DFT results

Task: estimate the PET-OMat-S (machine-learned potential) result for Sc4RuNi (I422) (at 4 GPa).
Answer: B_0 98 GPa